Simulation summary

1. gas-phase dissociative ionization e⁻ + TiF4(NMe3) → TiF3(NMe3) + F⁺ + 2 e⁻: B2GP-PLYP-D3(BJ)//ωB97X-D3(BJ) (remark: not checked against measurements) thermochemical threshold energy at 0 K 22.74 eV